Simulation summary

Calculations on the reaction TaCp(CO)4* → TaCp(CO)3* + CO* on N-terminated ε-TaN(10-11) with rev-vdW-DF2 yield a length of the breaking Ta-C bond in the transition state of 2.82 Å, a ν_imag of the transition state (magnitude, slab frozen) of 20 cm^-1, a Q_ads^TS (Bader, net) of -1.59 e and a ΔZPE‡ (forward) of 0.00 eV.